Relaxed structures from a DFT study of H2 adsorbed on Rh(211) precovered with 2.2 hfac per nm²

They can include metastable forms and reference structures, such as a clean host or a free molecule. Learned potentials proposed many of the starting structures, and made any amorphous part.

A slab (C20F24H6O8Rh120), relaxed in rev-vdW-DF2 with the first 60 atoms held:
178
Lattice="13.4753 0 0 -2.6951 13.2031 0 0 0 27.5" pbc="T T F"
Rh 6.738 0 6
Rh -0.27 1.32 6
Rh 6.199 2.641 6
Rh -0.808 3.961 6
Rh 5.66 5.281 6
Rh -1.347 6.601 6
Rh 5.121 7.922 6
Rh -1.887 9.242 6
Rh 4.582 10.562 6
Rh -2.426 11.883 6
Rh 2.156 0.44 6.778
Rh 8.624 1.76 6.778
Rh 1.617 3.081 6.778
Rh 8.085 4.401 6.778
Rh 1.078 5.721 6.778
Rh 7.546 7.042 6.778
Rh 0.539 8.362 6.778
Rh 7.007 9.682 6.778
Rh 0 11.002 6.778
Rh 6.468 12.323 6.778
Rh 11.05 0.88 7.556
Rh 4.043 2.2 7.556
Rh 10.511 3.521 7.556
Rh 3.504 4.841 7.556
Rh 9.972 6.161 7.556
Rh 2.965 7.482 7.556
Rh 9.433 8.802 7.556
Rh 2.426 10.122 7.556
Rh 8.894 11.443 7.556
Rh 1.887 12.763 7.556
Rh 0 0 8.334
Rh 6.468 1.32 8.334
Rh -0.539 2.641 8.334
Rh 5.929 3.961 8.334
Rh -1.078 5.281 8.334
Rh 5.39 6.601 8.334
Rh -1.617 7.922 8.334
Rh 4.851 9.242 8.334
Rh -2.156 10.562 8.334
Rh 4.312 11.883 8.334
Rh 8.894 0.44 9.112
Rh 1.887 1.76 9.112
Rh 8.355 3.081 9.112
Rh 1.347 4.401 9.112
Rh 7.816 5.721 9.112
Rh 0.808 7.042 9.112
Rh 7.277 8.362 9.112
Rh 0.27 9.682 9.112
Rh 6.738 11.002 9.112
Rh -0.269 12.323 9.112
Rh 4.312 0.88 9.89
Rh 10.78 2.2 9.89
Rh 3.773 3.521 9.89
Rh 10.241 4.841 9.89
Rh 3.234 6.161 9.89
Rh 9.702 7.482 9.89
Rh 2.695 8.802 9.89
Rh 9.163 10.122 9.89
Rh 2.156 11.443 9.89
Rh 8.624 12.763 9.89
Rh 13.183 1.315 10.637
Rh 6.187 2.637 10.647
Rh 12.647 3.961 10.646
Rh 5.633 5.273 10.65
Rh 5.105 7.922 10.649
Rh 11.034 11.875 10.645
Rh 4.024 13.199 10.643
Rh 12.108 6.602 10.656
Rh 11.564 9.235 10.665
Rh 4.562 10.555 10.655
Rh 2.129 0.437 11.409
Rh 8.608 1.755 11.386
Rh 1.59 3.067 11.408
Rh 8.06 4.404 11.396
Rh 1.061 5.721 11.406
Rh 7.522 7.041 11.408
Rh 0.524 8.345 11.43
Rh 7.002 9.681 11.416
Rh -0.011 10.996 11.395
Rh 6.443 12.305 11.42
Rh 11.051 0.889 12.207
Rh 4.024 2.182 12.215
Rh 10.51 3.53 12.18
Rh 3.504 4.812 12.224
Rh 9.973 6.167 12.231
Rh 2.984 7.485 12.177
Rh 2.436 10.114 12.246
Rh 8.897 11.435 12.196
Rh 1.891 12.767 12.183
Rh 9.438 8.8 12.274
Rh 6.486 1.318 13.003
Rh 12.908 2.651 12.975
Rh 5.945 3.947 13.026
Rh -1.069 5.291 13.004
Rh 5.359 6.583 13.008
Rh -1.603 7.922 13.023
Rh 4.876 9.233 13.007
Rh -2.145 10.561 13.019
Rh 4.312 11.888 12.998
Rh -2.692 13.187 12.977
Rh 8.907 0.458 13.681
Rh 8.323 3.075 13.675
Rh 1.327 4.383 13.665
Rh 7.771 5.721 13.694
Rh 0.813 7.044 13.738
Rh 7.245 8.329 13.7
Rh 0.26 9.711 13.691
Rh -0.287 12.298 13.683
Rh 1.817 1.756 13.815
Rh 6.702 10.996 13.757
Rh 3.791 3.505 14.449
Rh 8.634 12.781 14.418
Rh 4.298 0.867 14.469
Rh 10.716 2.215 14.456
Rh 10.204 4.821 14.498
Rh 3.177 6.114 14.477
Rh 9.656 7.463 14.488
Rh 2.706 8.877 14.523
Rh 9.123 10.134 14.55
Rh 2.137 11.467 14.479
H 1.071 1.136 15.207
H 1.107 2.042 15.327
O 1.529 6.737 15.798
O 6.218 11.03 15.834
O 4.416 6.324 16.101
C 1.87 7.982 16.211
C 5.193 0.294 16.303
F -0.136 4.228 16.298
F -0.421 8.63 16.292
O 2.689 12.183 16.286
O 9.238 12.531 16.292
F 7.571 0.536 16.406
O 11.017 2.753 16.355
C 10.955 4.08 16.38
O 3.693 3.216 16.513
C 9.655 4.753 16.535
C 8.397 10.241 16.533
C 9.461 11.235 16.451
C 3.825 0.795 16.554
F 6.399 2.374 16.586
O 9.583 7.168 16.563
F -1.63 11.443 16.559
C 3.216 8.341 16.656
C 7.03 10.744 16.721
H 8.861 4.042 16.805
C 4.244 7.373 16.788
C 6.409 1.048 16.866
C 12.24 4.696 16.939
F 12.237 6.043 16.85
H 0.462 13.193 16.887
C 3.451 2.103 17.04
C 0.734 8.646 16.997
C 9.476 6.072 17.144
H 8.64 9.369 17.152
C 10.757 10.97 17.221
F 6.436 8.1 17.282
H 3.289 9.224 17.294
F 1.009 9.929 17.316
F 10.946 9.661 17.473
C 5.325 7.544 17.864
F 1.351 1.569 18.003
F 6.424 0.926 18.218
F 12.379 4.366 18.243
F 0.516 7.976 18.152
C 6.591 11.114 18.164
C 2.555 2.131 18.301
F 5.257 11.083 18.301
F 5.688 6.359 18.373
F 10.71 11.613 18.412
F 7.018 12.373 18.406
F 2.343 3.377 18.736
C 9.127 6.132 18.651
F 4.941 8.344 18.871
F 8.25 5.158 18.977
F 8.604 7.319 18.999
F 7.147 10.298 19.081
F 3.109 1.409 19.299
F 10.253 5.94 19.373

A slab (C20F24H6O8Rh120), relaxed in rev-vdW-DF2 with the first 60 atoms held:
178
Lattice="13.4753 0 0 -2.6951 13.2031 0 0 0 27.5" pbc="T T F"
Rh 6.738 0 6
Rh -0.27 1.32 6
Rh 6.199 2.641 6
Rh -0.808 3.961 6
Rh 5.66 5.281 6
Rh -1.347 6.601 6
Rh 5.121 7.922 6
Rh -1.887 9.242 6
Rh 4.582 10.562 6
Rh -2.426 11.883 6
Rh 2.156 0.44 6.778
Rh 8.624 1.76 6.778
Rh 1.617 3.081 6.778
Rh 8.085 4.401 6.778
Rh 1.078 5.721 6.778
Rh 7.546 7.042 6.778
Rh 0.539 8.362 6.778
Rh 7.007 9.682 6.778
Rh 0 11.002 6.778
Rh 6.468 12.323 6.778
Rh 11.05 0.88 7.556
Rh 4.043 2.2 7.556
Rh 10.511 3.521 7.556
Rh 3.504 4.841 7.556
Rh 9.972 6.161 7.556
Rh 2.965 7.482 7.556
Rh 9.433 8.802 7.556
Rh 2.426 10.122 7.556
Rh 8.894 11.443 7.556
Rh 1.887 12.763 7.556
Rh 0 0 8.334
Rh 6.468 1.32 8.334
Rh -0.539 2.641 8.334
Rh 5.929 3.961 8.334
Rh -1.078 5.281 8.334
Rh 5.39 6.601 8.334
Rh -1.617 7.922 8.334
Rh 4.851 9.242 8.334
Rh -2.156 10.562 8.334
Rh 4.312 11.883 8.334
Rh 8.894 0.44 9.112
Rh 1.887 1.76 9.112
Rh 8.355 3.081 9.112
Rh 1.347 4.401 9.112
Rh 7.816 5.721 9.112
Rh 0.808 7.042 9.112
Rh 7.277 8.362 9.112
Rh 0.27 9.682 9.112
Rh 6.738 11.002 9.112
Rh -0.269 12.323 9.112
Rh 4.312 0.88 9.89
Rh 10.78 2.2 9.89
Rh 3.773 3.521 9.89
Rh 10.241 4.841 9.89
Rh 3.234 6.161 9.89
Rh 9.702 7.482 9.89
Rh 2.695 8.802 9.89
Rh 9.163 10.122 9.89
Rh 2.156 11.443 9.89
Rh 8.624 12.763 9.89
Rh 6.719 -0.001 10.643
Rh 13.184 1.315 10.639
Rh 6.186 2.639 10.647
Rh 12.649 3.961 10.643
Rh 5.634 5.274 10.649
Rh 5.105 7.922 10.643
Rh 4.563 10.559 10.645
Rh 11.035 11.877 10.645
Rh 12.107 6.604 10.654
Rh 11.562 9.238 10.661
Rh 2.131 0.435 11.41
Rh 8.61 1.757 11.387
Rh 1.588 3.064 11.414
Rh 8.059 4.407 11.398
Rh 1.063 5.716 11.396
Rh 7.514 7.051 11.433
Rh 0.517 8.364 11.402
Rh 6.995 9.68 11.439
Rh -0.014 10.998 11.4
Rh 6.445 12.308 11.419
Rh 11.054 0.889 12.209
Rh 4.024 2.188 12.219
Rh 10.512 3.533 12.181
Rh 3.496 4.81 12.235
Rh 9.969 6.169 12.227
Rh 2.965 7.474 12.184
Rh 2.436 10.117 12.24
Rh 8.903 11.436 12.191
Rh 1.891 12.764 12.184
Rh 9.42 8.793 12.268
Rh 6.488 1.325 13.001
Rh 12.912 2.658 12.979
Rh 5.941 3.949 13.027
Rh -1.071 5.294 13.001
Rh 5.357 6.575 12.989
Rh -1.602 7.933 13.03
Rh 4.863 9.257 12.968
Rh -2.137 10.557 13.014
Rh 4.315 11.9 12.996
Rh -2.688 13.19 12.98
Rh 8.911 0.466 13.684
Rh 8.327 3.082 13.68
Rh 1.325 4.417 13.681
Rh 7.779 5.715 13.696
Rh 0.783 7.053 13.685
Rh 0.292 9.69 13.711
Rh -0.284 12.289 13.688
Rh 1.824 1.757 13.811
Rh 7.194 8.342 13.781
Rh 6.719 11.029 13.765
Rh 8.65 12.789 14.428
Rh 4.305 0.858 14.468
Rh 10.721 2.222 14.461
Rh 3.781 3.506 14.462
Rh 10.226 4.83 14.505
Rh 3.167 6.135 14.457
Rh 9.677 7.462 14.475
Rh 2.792 8.773 14.5
Rh 9.147 10.135 14.514
Rh 2.144 11.449 14.482
H 1.059 1.13 15.196
H 1.132 2.025 15.34
O 6.336 8.135 15.77
O 6.335 11.059 15.873
F -0.033 4.163 16.215
C 5.206 0.295 16.3
O 11.081 2.773 16.347
C 5.254 7.793 16.299
C 4.004 8.553 16.271
O 2.726 12.188 16.264
O 9.239 12.494 16.308
F 7.579 0.572 16.421
C 11.051 4.102 16.366
O 2.612 6.592 16.359
C 9.52 11.203 16.39
C 3.828 0.763 16.549
O 3.628 3.178 16.515
O 9.717 7.219 16.549
C 2.736 7.901 16.518
H 4.121 9.623 16.495
C 8.492 10.169 16.526
F -1.624 11.718 16.509
F 6.376 2.39 16.598
C 9.781 4.81 16.569
F 5.333 5.389 16.603
F -1.049 6.035 16.731
C 7.111 10.604 16.726
C 6.406 1.065 16.875
H 8.973 4.132 16.881
C 12.375 4.693 16.867
F 0.432 8.373 16.948
F 11.273 9.65 16.94
H 0.482 13.146 16.876
C 3.424 2.061 17.044
C 10.881 10.935 17.049
H 8.787 9.298 17.125
C 9.675 6.145 17.172
C 5.419 6.569 17.265
C 1.684 8.515 17.444
F 1.902 9.833 17.649
F 6.662 6.614 17.799
F 1.329 1.525 18.009
F 6.413 0.938 18.226
F 12.539 4.396 18.174
C 6.58 10.585 18.185
C 2.542 2.066 18.315
F 4.544 6.569 18.279
F 5.301 10.979 18.256
F 10.817 11.235 18.368
F 1.715 7.897 18.646
C 9.515 6.266 18.709
F 6.672 9.337 18.701
F 2.349 3.3 18.784
F 7.333 11.411 18.939
F 8.959 7.436 19.06
F 8.763 5.258 19.196
F 3.095 1.308 19.286
F 10.736 6.196 19.285

A slab (C20F24H6O8Rh120), relaxed in rev-vdW-DF2 with the first 60 atoms held:
178
Lattice="13.4753 0 0 -2.6951 13.2031 0 0 0 27.5" pbc="T T F"
Rh 6.738 0 6
Rh -0.27 1.32 6
Rh 6.199 2.641 6
Rh -0.808 3.961 6
Rh 5.66 5.281 6
Rh -1.347 6.601 6
Rh 5.121 7.922 6
Rh -1.887 9.242 6
Rh 4.582 10.562 6
Rh -2.426 11.883 6
Rh 2.156 0.44 6.778
Rh 8.624 1.76 6.778
Rh 1.617 3.081 6.778
Rh 8.085 4.401 6.778
Rh 1.078 5.721 6.778
Rh 7.546 7.042 6.778
Rh 0.539 8.362 6.778
Rh 7.007 9.682 6.778
Rh 0 11.002 6.778
Rh 6.468 12.323 6.778
Rh 11.05 0.88 7.556
Rh 4.043 2.2 7.556
Rh 10.511 3.521 7.556
Rh 3.504 4.841 7.556
Rh 9.972 6.161 7.556
Rh 2.965 7.482 7.556
Rh 9.433 8.802 7.556
Rh 2.426 10.122 7.556
Rh 8.894 11.443 7.556
Rh 1.887 12.763 7.556
Rh 0 0 8.334
Rh 6.468 1.32 8.334
Rh -0.539 2.641 8.334
Rh 5.929 3.961 8.334
Rh -1.078 5.281 8.334
Rh 5.39 6.601 8.334
Rh -1.617 7.922 8.334
Rh 4.851 9.242 8.334
Rh -2.156 10.562 8.334
Rh 4.312 11.883 8.334
Rh 8.894 0.44 9.112
Rh 1.887 1.76 9.112
Rh 8.355 3.081 9.112
Rh 1.347 4.401 9.112
Rh 7.816 5.721 9.112
Rh 0.808 7.042 9.112
Rh 7.277 8.362 9.112
Rh 0.27 9.682 9.112
Rh 6.738 11.002 9.112
Rh -0.269 12.323 9.112
Rh 4.312 0.88 9.89
Rh 10.78 2.2 9.89
Rh 3.773 3.521 9.89
Rh 10.241 4.841 9.89
Rh 3.234 6.161 9.89
Rh 9.702 7.482 9.89
Rh 2.695 8.802 9.89
Rh 9.163 10.122 9.89
Rh 2.156 11.443 9.89
Rh 8.624 12.763 9.89
Rh 5.641 5.273 10.65
Rh 5.104 7.918 10.639
Rh 11.564 9.238 10.643
Rh 4.564 10.559 10.648
Rh 4.021 13.197 10.646
Rh 13.189 1.32 10.661
Rh 6.181 2.641 10.651
Rh 12.64 3.952 10.669
Rh 12.107 6.592 10.65
Rh 11.03 11.887 10.65
Rh 2.139 0.449 11.43
Rh 8.608 1.762 11.4
Rh 1.601 3.064 11.433
Rh 8.073 4.401 11.414
Rh 1.061 5.705 11.391
Rh 7.523 7.03 11.415
Rh 0.511 8.357 11.394
Rh 6.995 9.678 11.385
Rh -0.03 11.005 11.403
Rh 6.445 12.324 11.393
Rh 11.055 0.889 12.229
Rh 4.048 2.18 12.215
Rh 3.516 4.843 12.223
Rh 9.965 6.15 12.201
Rh 2.968 7.48 12.173
Rh 9.437 8.81 12.215
Rh 2.428 10.117 12.2
Rh 8.895 11.452 12.181
Rh 1.891 12.742 12.224
Rh 10.521 3.52 12.278
Rh 0.012 0.006 13.015
Rh 6.471 1.319 12.993
Rh -0.534 2.644 13.028
Rh 5.939 3.959 13.008
Rh -1.077 5.285 13.026
Rh 5.391 6.611 12.987
Rh -1.611 7.92 13.008
Rh 4.866 9.245 13.002
Rh 11.306 10.562 13.005
Rh 4.321 11.876 13.022
Rh 8.849 0.437 13.686
Rh 8.321 3.052 13.688
Rh 1.354 4.443 13.691
Rh 7.765 5.73 13.744
Rh 0.775 7.033 13.673
Rh 7.282 8.387 13.679
Rh 0.222 9.676 13.682
Rh 6.703 10.994 13.673
Rh -0.292 12.294 13.689
Rh 1.869 1.766 13.792
Rh 9.716 7.494 14.428
Rh 2.658 8.767 14.443
Rh 4.37 0.836 14.457
Rh 10.714 2.176 14.494
Rh 3.738 3.518 14.498
Rh 3.235 6.187 14.457
Rh 9.105 10.139 14.462
Rh 2.13 11.384 14.458
Rh 8.572 12.74 14.488
Rh 10.138 4.846 14.569
O 1.77 1.98 15.838
O 7.146 5.678 15.772
O 3.841 6.931 16.228
C 2.547 2.933 16.312
F 0.838 4.601 16.302
C 3.537 8.222 16.291
O 9.409 10.72 16.346
O 4.069 0.461 16.44
O 9.882 7.199 16.386
C 9.264 12.036 16.399
F -1.855 12.414 16.41
C 4.684 1.609 16.467
F 6.846 2.669 16.533
C 9.271 4.825 16.522
C 10.232 5.928 16.5
C 2.123 8.572 16.526
F 5.888 8.593 16.494
O 1.888 10.98 16.49
C 7.912 12.614 16.494
F 6.797 0.48 16.612
O 10.467 1.825 16.55
C 3.963 2.868 16.557
F 4.623 10.369 16.606
C 7.875 5.227 16.665
H 7.157 11.849 16.717
F -0.953 6.491 16.8
H 1.518 7.702 16.804
C 4.683 9.05 16.902
C 1.568 9.836 16.91
C 6.129 1.591 16.978
C 10.304 0.709 17.083
F 13.034 0.855 17.096
H 4.42 3.69 17.112
C 1.749 3.973 17.105
H 9.571 3.966 17.133
F -0.775 9.588 17.107
C 10.473 12.716 17.054
C 11.515 5.75 17.313
F 11.899 4.457 17.372
F 2.51 4.928 17.674
C 0.341 9.798 17.855
F 1.055 3.361 18.084
F 5.938 5.208 18.082
C 7.279 5.284 18.097
F 6.133 1.649 18.331
F 4.643 8.938 18.253
F 10.595 12.275 18.328
C 9.734 0.716 18.522
F 0.199 10.951 18.517
F 11.308 6.172 18.584
F 7.634 6.471 18.638
H 2.711 0.598 18.676
F 6.128 12.936 18.685
F 9.157 1.89 18.821
F 0.433 8.792 18.751
F 7.76 4.301 18.879
H 2.533 1.05 19.251
F 10.745 0.501 19.394

A slab (C20F24H6O8Rh120), relaxed in rev-vdW-DF2 with the first 60 atoms held:
178
Lattice="13.4753 0 0 -2.6951 13.2031 0 0 0 27.5" pbc="T T F"
Rh 6.738 0 6
Rh -0.27 1.32 6
Rh 6.199 2.641 6
Rh -0.808 3.961 6
Rh 5.66 5.281 6
Rh -1.348 6.602 6
Rh 5.121 7.922 6
Rh -1.886 9.242 6
Rh 4.582 10.562 6
Rh -2.426 11.883 6
Rh 2.156 0.44 6.778
Rh 8.624 1.76 6.778
Rh 1.617 3.081 6.778
Rh 8.085 4.401 6.778
Rh 1.078 5.721 6.778
Rh 7.546 7.042 6.778
Rh 0.539 8.362 6.778
Rh 7.007 9.682 6.778
Rh 0 11.002 6.778
Rh 6.468 12.323 6.778
Rh 11.05 0.88 7.556
Rh 4.043 2.2 7.556
Rh 10.511 3.521 7.556
Rh 3.504 4.841 7.556
Rh 9.972 6.161 7.556
Rh 2.965 7.482 7.556
Rh 9.433 8.802 7.556
Rh 2.426 10.122 7.556
Rh 8.894 11.443 7.556
Rh 1.886 12.763 7.556
Rh 0 0 8.334
Rh 6.468 1.32 8.334
Rh -0.539 2.641 8.334
Rh 5.929 3.961 8.334
Rh -1.078 5.281 8.334
Rh 5.39 6.602 8.334
Rh -1.617 7.922 8.334
Rh 4.851 9.242 8.334
Rh -2.156 10.562 8.334
Rh 4.312 11.883 8.334
Rh 8.894 0.44 9.112
Rh 1.886 1.76 9.112
Rh 8.355 3.081 9.112
Rh 1.348 4.401 9.112
Rh 7.816 5.721 9.112
Rh 0.808 7.042 9.112
Rh 7.277 8.362 9.112
Rh 0.27 9.682 9.112
Rh 6.738 11.002 9.112
Rh -0.27 12.323 9.112
Rh 4.312 0.88 9.89
Rh 10.78 2.2 9.89
Rh 3.773 3.521 9.89
Rh 10.241 4.841 9.89
Rh 3.234 6.161 9.89
Rh 9.702 7.482 9.89
Rh 2.695 8.802 9.89
Rh 9.163 10.122 9.89
Rh 2.156 11.443 9.89
Rh 8.624 12.763 9.89
Rh 6.181 2.639 10.646
Rh 5.641 5.275 10.646
Rh 12.108 6.592 10.648
Rh 5.103 7.917 10.643
Rh 11.564 9.239 10.643
Rh 4.018 13.196 10.649
Rh 13.188 1.32 10.663
Rh 12.64 3.952 10.666
Rh 4.563 10.559 10.65
Rh 11.031 11.889 10.653
Rh 2.136 0.453 11.435
Rh 8.605 1.759 11.4
Rh 1.599 3.067 11.423
Rh 8.068 4.402 11.42
Rh 1.06 5.71 11.389
Rh 7.522 7.029 11.415
Rh 0.512 8.356 11.396
Rh 6.994 9.677 11.385
Rh -0.03 11.003 11.405
Rh 6.445 12.322 11.392
Rh 11.057 0.885 12.227
Rh 4.043 2.179 12.21
Rh 3.51 4.849 12.217
Rh 9.971 6.154 12.193
Rh 2.968 7.48 12.179
Rh 9.439 8.809 12.212
Rh 2.428 10.117 12.205
Rh 8.896 11.451 12.18
Rh 1.886 12.743 12.232
Rh 10.52 3.514 12.268
Rh 0.013 0.012 13.028
Rh 6.463 1.317 12.997
Rh -0.528 2.647 13.031
Rh 5.949 3.963 12.996
Rh -1.067 5.281 13.023
Rh 5.388 6.61 12.996
Rh -1.607 7.922 13.005
Rh 4.865 9.242 13.007
Rh 11.305 10.563 13.007
Rh 4.319 11.875 13.025
Rh 8.846 0.436 13.684
Rh 8.32 3.048 13.687
Rh 1.363 4.432 13.692
Rh 0.777 7.025 13.678
Rh 7.285 8.382 13.68
Rh 0.224 9.68 13.684
Rh 6.701 10.99 13.671
Rh -0.299 12.297 13.693
Rh 1.876 1.786 13.818
Rh 7.774 5.73 13.75
Rh 3.824 3.526 14.436
Rh 9.719 7.499 14.428
Rh 4.325 0.84 14.456
Rh 10.709 2.168 14.49
Rh 10.156 4.843 14.526
Rh 3.209 6.169 14.475
Rh 2.652 8.762 14.455
Rh 9.101 10.133 14.458
Rh 2.129 11.396 14.463
Rh 8.565 12.732 14.488
O 7.27 5.731 15.814
O 1.508 2.206 16.006
O 3.692 6.862 16.3
C 3.454 8.171 16.328
O 3.933 0.65 16.442
C 4.494 1.827 16.418
C 10.407 5.917 16.419
O 10.1 7.202 16.359
O 9.357 10.693 16.354
C 9.206 12.009 16.411
O 10.412 1.794 16.543
F 6.617 2.963 16.49
C 3.71 3.072 16.513
C 9.404 4.857 16.523
F -0.757 6.469 16.51
F 5.816 8.475 16.498
C 2.058 8.602 16.52
O 1.885 11.023 16.5
F -1.92 12.44 16.465
C 7.849 12.582 16.474
F 6.638 0.78 16.639
C 2.277 2.902 16.698
C 8.018 5.295 16.698
F 4.596 10.28 16.663
H 7.093 11.81 16.671
F 12.172 4.367 16.838
H 1.406 7.761 16.782
C 4.631 8.954 16.934
C 1.55 9.885 16.921
C 5.931 1.88 16.958
C 11.78 5.647 17.036
C 10.213 0.673 17.053
H 4.173 3.872 17.104
H 9.696 3.989 17.126
C 10.392 12.682 17.109
F 12.924 0.813 17.21
F -0.784 9.601 17.179
F 1.408 4.955 17.526
C 1.668 3.675 17.903
C 0.344 9.86 17.894
C 7.451 5.377 18.14
F 6.109 5.366 18.151
F 5.903 1.978 18.307
F 0.542 3.112 18.345
F 4.611 8.818 18.284
F 11.752 5.865 18.371
F 10.513 12.187 18.363
C 9.556 0.664 18.453
F 0.192 11.031 18.519
F 5.945 12.88 18.552
H 2.665 0.504 18.736
F 8.959 1.833 18.73
F 7.875 6.543 18.678
F 0.476 8.887 18.822
F 2.547 3.728 18.929
F 7.901 4.368 18.908
F 10.514 0.442 19.384
H 2.454 0.883 19.351

A slab (C20F24H6O8Rh120), relaxed in rev-vdW-DF2 with the first 60 atoms held:
178
Lattice="13.4753 0 0 -2.6951 13.2031 0 0 0 27.5" pbc="T T F"
Rh 6.738 0 6
Rh -0.27 1.32 6
Rh 6.199 2.641 6
Rh -0.808 3.961 6
Rh 5.66 5.281 6
Rh -1.347 6.601 6
Rh 5.121 7.922 6
Rh -1.887 9.242 6
Rh 4.582 10.562 6
Rh -2.426 11.883 6
Rh 2.156 0.44 6.778
Rh 8.624 1.76 6.778
Rh 1.617 3.081 6.778
Rh 8.085 4.401 6.778
Rh 1.078 5.721 6.778
Rh 7.546 7.042 6.778
Rh 0.539 8.362 6.778
Rh 7.007 9.682 6.778
Rh 0 11.002 6.778
Rh 6.468 12.323 6.778
Rh 11.05 0.88 7.556
Rh 4.043 2.2 7.556
Rh 10.511 3.521 7.556
Rh 3.504 4.841 7.556
Rh 9.972 6.161 7.556
Rh 2.965 7.482 7.556
Rh 9.433 8.802 7.556
Rh 2.426 10.122 7.556
Rh 8.894 11.443 7.556
Rh 1.887 12.763 7.556
Rh 0 0 8.334
Rh 6.468 1.32 8.334
Rh -0.539 2.641 8.334
Rh 5.929 3.961 8.334
Rh -1.078 5.281 8.334
Rh 5.39 6.601 8.334
Rh -1.617 7.922 8.334
Rh 4.851 9.242 8.334
Rh -2.156 10.562 8.334
Rh 4.312 11.883 8.334
Rh 8.894 0.44 9.112
Rh 1.887 1.76 9.112
Rh 8.355 3.081 9.112
Rh 1.347 4.401 9.112
Rh 7.816 5.721 9.112
Rh 0.808 7.042 9.112
Rh 7.277 8.362 9.112
Rh 0.27 9.682 9.112
Rh 6.738 11.002 9.112
Rh -0.269 12.323 9.112
Rh 4.312 0.88 9.89
Rh 10.78 2.2 9.89
Rh 3.773 3.521 9.89
Rh 10.241 4.841 9.89
Rh 3.234 6.161 9.89
Rh 9.702 7.482 9.89
Rh 2.695 8.802 9.89
Rh 9.163 10.122 9.89
Rh 2.156 11.443 9.89
Rh 8.624 12.763 9.89
Rh 13.18 1.314 10.639
Rh 12.644 3.962 10.646
Rh 11.031 11.873 10.647
Rh 4.025 13.198 10.646
Rh 6.184 2.636 10.65
Rh 5.633 5.275 10.652
Rh 12.107 6.603 10.657
Rh 5.106 7.923 10.652
Rh 11.563 9.234 10.666
Rh 4.561 10.555 10.657
Rh 2.133 0.432 11.395
Rh 8.611 1.755 11.386
Rh 1.59 3.076 11.394
Rh 8.062 4.403 11.396
Rh 1.059 5.725 11.403
Rh 7.522 7.041 11.408
Rh 0.523 8.345 11.432
Rh 7.001 9.682 11.418
Rh -0.012 10.99 11.393
Rh 6.443 12.306 11.421
Rh 11.053 0.888 12.209
Rh 4.05 2.192 12.199
Rh 10.512 3.53 12.181
Rh 3.504 4.82 12.223
Rh 9.972 6.167 12.231
Rh 2.983 7.486 12.179
Rh 8.895 11.435 12.196
Rh 1.894 12.763 12.182
Rh 9.437 8.8 12.273
Rh 2.435 10.115 12.25
Rh 0.015 0.003 12.998
Rh 6.488 1.319 13.009
Rh 12.922 2.64 12.995
Rh 5.945 3.95 13.027
Rh -1.069 5.285 13.005
Rh 5.358 6.584 13.012
Rh -1.602 7.924 13.025
Rh 4.873 9.234 13.01
Rh -2.149 10.566 13.019
Rh 4.31 11.89 13.005
Rh 8.909 0.457 13.683
Rh 1.844 1.76 13.679
Rh 8.325 3.074 13.678
Rh 1.323 4.363 13.668
Rh 7.771 5.721 13.694
Rh 0.811 7.039 13.737
Rh 7.244 8.331 13.701
Rh 0.256 9.713 13.694
Rh -0.298 12.31 13.679
Rh 6.7 10.999 13.757
Rh 3.748 3.49 14.443
Rh 8.644 12.783 14.422
Rh 4.26 0.863 14.455
Rh 10.719 2.215 14.459
Rh 10.2 4.821 14.499
Rh 3.176 6.11 14.474
Rh 9.657 7.464 14.486
Rh 2.7 8.873 14.527
Rh 9.117 10.134 14.549
Rh 2.123 11.47 14.482
O 1.521 6.723 15.793
O 6.213 11.041 15.832
O 4.399 6.303 16.111
C 1.86 7.968 16.21
C 5.057 0.301 16.33
F -0.16 4.189 16.294
F -0.434 8.61 16.293
O 2.582 12.194 16.312
O 9.224 12.523 16.301
O 10.973 2.741 16.367
C 10.931 4.068 16.389
F 7.423 0.591 16.482
C 3.666 0.769 16.513
O 3.514 3.19 16.491
C 9.643 4.761 16.536
C 8.384 10.233 16.533
C 9.449 11.228 16.457
O 9.589 7.176 16.559
F -1.641 11.423 16.561
F 6.213 2.402 16.664
C 3.205 8.324 16.66
C 7.019 10.743 16.72
H 8.835 4.064 16.8
F 12.236 6.019 16.842
C 4.231 7.354 16.794
H 0.3 13.15 16.793
C 6.244 1.074 16.93
C 12.227 4.671 16.938
C 3.225 2.065 16.97
C 0.722 8.625 16.999
C 9.479 6.083 17.144
H 8.624 9.361 17.151
C 10.745 10.959 17.227
F 6.422 8.089 17.284
H 3.277 9.205 17.301
F 0.994 9.908 17.322
F 10.928 9.649 17.48
F 1.051 1.487 17.711
C 5.315 7.527 17.868
C 2.204 2.064 18.135
F 12.365 4.348 18.243
F 0.506 7.95 18.15
C 6.577 11.108 18.164
F 6.235 0.933 18.279
F 5.243 11.068 18.298
F 5.683 6.344 18.374
F 10.7 11.604 18.416
F 6.995 12.37 18.407
F 1.933 3.301 18.562
C 9.143 6.153 18.654
F 4.93 8.325 18.876
F 8.278 5.175 18.997
F 8.612 7.339 18.995
F 7.138 10.295 19.08
F 2.673 1.338 19.176
F 10.278 5.98 19.368
H 12.105 1.387 19.694
H 12.223 1.758 20.337
